* WMo6 (No. 148), (11-20) surface, slab thickness = 17.6 Å: GGA-PBEsol mean distance to the closest neighbouring atom 2.640 Å, film thickness t from the outermost nuclear positions 16.38 Å, min. internuclear distance 2.536 Å